We ran r²SCAN + T-matrix and Boltzmann transport on interstitial Ti in 3C-SiC (F-43m) (charge +4, no free-carrier scattering) (remark: this method missed its lab check on dopants that give free carriers; the defect's scattering is probably a little low; may not be converged in the phonon mesh) and found that its defect concentration at which κ$_{latt}$(300 K) is 10% below its defect-free value is 3.9e+18 cm^-3 and its defect concentration at which κ$_{latt}$(300 K) is 50% below its defect-free value is 7.1e+19 cm^-3.
When an iridium substitutional ($\mathrm{Ir_{C}}$) in cubic diamond (C) (charge +1, no free-carrier scattering) is calculated with PBEsol (partly with r²SCAN force constants) + T-matrix and Boltzmann transport (remark: the same calculation in r2SCAN missed its lab check on dopants that give free carriers; from a small supercell, whose images affect the defect strongly), the defect concentration at which κ$_{latt}$(300 K) is 10% below its defect-free value is 1.3e+18 cm^-3 and the defect concentration at which κ$_{latt}$(300 K) is 50% below its defect-free value is 2e+19 cm^-3.
When a lithium interstitial ($\mathrm{Li_{i}}$) in alpha-Al$_{2}$O$_{3}$ (R$\bar{3}$c, rhombohedral) (charge +1, no free-carrier scattering, averaged over directions) is calculated with HSE06 (partly with r²SCAN force constants) + T-matrix and Boltzmann transport (remark: the same calculation in r2SCAN missed its lab check on dopants that give free carriers; the defect's scattering is probably a little low), the defect concentration at which κ$_{latt}$(300 K) is 10% below its defect-free value is 1.4e+20 cm^-3.
We ran HSE06 (partly with r²SCAN force constants) + T-matrix and Boltzmann transport on a chromium atom occupying a gallium lattice site ($\mathrm{Cr_{Ga}}$) in GaInZnO$_{4}$ (R3m, rhombohedral) (ordered model, charge +1, 2 unpaired electrons, no free-carrier scattering, averaged over directions) (remark: the same calculation in r2SCAN missed its lab check on dopants that give free carriers; the defect's scattering is probably a little low; leaves out scattering by the defect's spin or reorientation; the real, disordered material conducts heat much less well) and found that its defect concentration at which κ$_{latt}$(300 K) is 10% below its defect-free value is 2.9e+20 cm^-3.
When Cu on B's site in c-BN (charge -2, no free-carrier scattering) is calculated with HSE06 (partly with r²SCAN force constants) + T-matrix and Boltzmann transport (remark: the same calculation in r2SCAN missed its lab check on dopants that give free carriers; the defect's scattering is probably a little low; from a small supercell, whose images affect the defect strongly), the defect concentration at which κ$_{latt}$(300 K) is 10% below its defect-free value is 3.3e+18 cm^-3 and the defect concentration at which κ$_{latt}$(300 K) is 50% below its defect-free value is 5.8e+19 cm^-3.
We ran r²SCAN + T-matrix and Boltzmann transport on a hafnium atom occupying a magnesium lattice site ($\mathrm{Hf_{Mg}}$) in MgO (Fm$\bar{3}$m, cubic) (charge +2, no free-carrier scattering) (remark: this method missed its lab check on dopants that give free carriers; the defect's scattering is probably a little low) and found that its defect concentration at which κ$_{latt}$(300 K) is 10% below its defect-free value is 1.7e+19 cm^-3 and its defect concentration at which κ$_{latt}$(300 K) is 50% below its defect-free value is 2.3e+20 cm^-3.